Calculated properties

## the reactant complex of the gas-phase abstraction Nb(CH3)3Cl2 + H → Nb(CH2)(CH3)2Cl2 + H2, doublet
PBE0-D3(BJ)//ωB97X-D3(BJ) results
remark: not checked against measurements
H_rel (298 K, separated reactants as zero): -1.6 kJ mol⁻¹

## reactant adduct in the vapor-phase ligand-exchange step RhCl(PF3)2 + Al(C2H5)3 → Rh(C2H5)(PF3)2 + Al(C2H5)2Cl, in the singlet electronic state
ωB97M-V//ωB97X-D3(BJ) results
remark: not checked against measurements
H_rel (298 K, separated reactants as zero): -143.7 kJ mol⁻¹